Calculated properties

bixbyite In2O3 in Ia-3, point defect N(O)
functional: r²SCAN
remark: this charge state isn't settled
distance from the N atom to its nearest neighbour, O (charge +5): 1.27 Å
displacement of the N atom from the lattice site (charge +5): 2.03 Å